amorphous InGaZnO_x (In/Ga/Zn molar ratio 2/1/2), O atom (bonded to 2 In and 1 Zn at 2.06 to 2.12 Å), non-defective cell, melt-quench realization 1
functional: r2SCAN
remark: such values missed their lab check; a learned potential made the glass
C_Q(¹⁷O): -3.00 MHz
asymmetry parameter η of the electric field gradient tensor: 0.39

amorphous SiO₂ surface with an OH density of 4.1 nm⁻², reaction [C4H7O2]* + Hf(NMe2)4 → NMe2* + [C4H7O2]Hf(NMe2)3 (Hf(NMe2)4 = tetrakis(dimethylamido)hafnium) at a full inhibitor layer of butanoic acid (bound by nPrCOOH + OH* → C4H7O2* + H2O; 3.4 per nm²), in-plane cell area 1.45 nm²
functional: HSE06-D3(BJ)//r2SCAN+rVV10
remark: not checked against measurements; an unconfirmed saddle; one patch of a glass that a learned potential made; the slab has a lower form
transition-state energy relative to the separated reactants: 0.78 eV
transition-state energy relative to the adsorbed state: 1.62 eV

amorphous InGaZnO4 of low density (4.75 g/cm³), O atom (bonded to 1 Ga and 2 Zn at 1.83 to 1.92 Å), defect-free, quenched sample 2
functional: r2SCAN
remark: such values missed their lab check; a learned potential made the glass
C_Q(¹⁷O): 5.04 MHz
asymmetry parameter η of the electric field gradient tensor: 0.06

pristine (001) facet of C54-type TiSi₂, C atom (bonded to H, C and S, and to Si of the surface; one of 2 alike) of intact adsorbed thiophene, coverage = 0.64/nm2
functional: PBEsol ΔSCF on r2SCAN+rVV10 geometries
remark: its lab check passed, but had no case like this; the thin slab distorts; the surface is metastable, as it has a lower form
C 1s core-level binding energy relative to E_F (calibrated against one experimental peak): 284.78 eV

CO/Pd(111), clean surface, 0.95 intact molecules per nm²
functional: r2SCAN+rVV10
length of the shortest adsorbate-to-surface C-Pd bond: 2.05 Å
largest adsorption-induced change in C-O bond length: 0.050 Å

reaction of adsorbed IrCl₃ with adsorbed Si(CH₃)₃ to form adsorbed IrCl₂ and SiCl(CH₃)₃ on Ir(111)
functional: r2SCAN+rVV10//rev-vdW-DF2
remark: the same calculation in rev-vdW-DF2 missed its lab check
reaction barrier referenced to the separately adsorbed reactants: 1.63 eV

the reaction BCl2* → BCl* + Cl* on Ru(0001) precovered with 23.6 B per nm², 1.02 nm² cell
functional: rev-vdW-DF2
remark: this method missed its lab check on clean surfaces' barriers; the layer has a lower arrangement that the search missed; the barrier may be too high, as the path starts above the reactants' lowest state; the surface itself rearranges; the layer rearranges into a lower form than its reference; the search may have missed a lower arrangement of the layer
activation energy (E_a) relative to the adsorbed reactant state: 0.59 eV
transition-state energy relative to that on the clean surface, both referenced to the gas phase: 0.78 eV

gas-phase reaction between Zn(CH₃)₂ and atomic H yielding Zn(CH₂)(CH₃) and H₂ by abstraction
functional: ωB97X-D3(BJ)
molar reaction entropy Δ_rS at T = 298 K and p = 1 bar: 23.7 J/(mol K)
zero-point energy correction to the reaction enthalpy: -8.0 kJ/mol

(1̄11)-oriented monoclinic HfO₂ after surface hydroxylation (2.3 × 10¹⁴ terminal and 2.3 × 10¹⁴ bridging OH groups/cm²), C atom (bonded to 2 H, C and Ga; one of 2 alike) of intact adsorbed GaEt3, coverage = 0.76/nm2
functional: PBEsol ΔSCF on r2SCAN+rVV10 geometries
remark: not checked against measurements
core-level C 1s binding-energy shift (relative to C bonded to 2 H, C and Ga in gaseous GaEt3): -1.23 eV

2H-molybdenum disulphide, Sn at the S position
functional: r2SCAN+rVV10
Q_Bader(Sn), q = +1: 0.77 e
Q_Bader(Sn), q = 0: 0.62 e
Q_Bader(Sn), q = -1: 0.47 e
Q_Bader(Sn), q = -2: 0.35 e

gaseous MoOFCl⁻, doublet, anion of: chlorofluorooxomolybdenum
functional: PBE0-D3(BJ)//ωB97X-D3(BJ)
relative electronic energy of the quartet state (doublet = 0): 0.19 eV

iodine abstraction by the Si-terminated CoSi₂(111) surface (SiIN(C(CH₃)(NCH(CH₃)₂))(CH(CH₃)₂)* → SiN(C(CH₃)(NCH(CH₃)₂))(CH(CH₃)₂)* + I*)
functional: rev-vdW-DF2
remark: not checked against measurements
ΔE_r (each adsorbed species calculated separately): -0.59 eV

gas-phase reaction TiCl4 + cyclo[CH2SiH2CH2SiH2] → Ti(CH2SiH2CH2SiH2Cl)Cl3, second reactant: a molecular model of a carbosilane ring of two Si; surface modeled: a low-k organosilicate
functional: PW6B95-D3(BJ)//ωB97X-D3(BJ)
remark: not checked against measurements; another of the model's groups binds in the highest saddle, which may lie too low
activation enthalpy at 298 K relative to the separated reactants on the singlet surface: 110.9 kJ/mol

gas-phase dissociation Ge(allyl)2 → Ge(allyl) + allyl
functional: ωB97M-V//ωB97X-D3(BJ)
remark: not checked against measurements
D_0: 2.03 eV

decomposition of adsorbed SiCl₂OC(CH₃)(CHC(CH₃)(O)) to adsorbed SiClOC(CH₃)(CHC(CH₃)(O)) and an adsorbed chlorine atom on the silicon-terminated (011) surface of IrSi (indexed with b < a < c)
functional: r2SCAN+rVV10//rev-vdW-DF2
remark: not checked against measurements
ΔE_r (each adsorbed species calculated separately): -1.13 eV

hydrolytic Si–N scission mediated by aqueous NH₃ in a Si(NH₂)₂F-NHSiH₃ cluster representing silicon nitride, 3 additional explicit water molecules, 1 M etchant, associative pathway, not the lowest path found
functional: ωB97M-V/C-PCM//B3LYP-D4
remark: this method missed its lab check; ωB97M-V's Si-N barriers are far below those from measured etch rates
maximum Gibbs energy rise from the reactants or any minimum to a later transition state at 25 °C: 73.9 kJ/mol